DFT results

Calculations on Co3 Ir1 (Pmmn) with r²SCAN with spin–orbit coupling yield an Ir orbital moment for magnetization along the a axis of 0.107 Bohr magnetons and an Ir orbital magnetic moment (spin quantization axis along b) of 0.102 Bohr magnetons.
Calculations on Fe2Ni5Ga (Fmmm) with r²SCAN with spin–orbit coupling yield an orbital contribution to the Fe magnetic moment with spins oriented along the c axis of 0.056 Bohr magnetons and a Fe orbital moment for magnetization along the a axis of 0.049 Bohr magnetons.
With r²SCAN with spin–orbit coupling, we obtain for Cr1 Na2 Se4 Zr1 (P2/m) a Cr orbital magnetic moment (spin quantization axis along b) of -0.005 Bohr magnetons, a Zr orbital magnetic moment (spin quantization axis along b) of -0.019 Bohr magnetons, a local orbital moment on Cr with [1 0 0.86] as the spin quantisation axis of -0.005 Bohr magnetons and a local orbital moment on Zr with [1 0 0.86] as the spin quantisation axis of -0.012 Bohr magnetons.
With r²SCAN with spin–orbit coupling, we obtain for Cr6 Fe1 Mn1 (P4/mmm) an orbital contribution to the Mn magnetic moment with spins oriented along the c axis of 0.007 Bohr magnetons and a Mn orbital moment for magnetization along the a axis of 0.007 Bohr magnetons.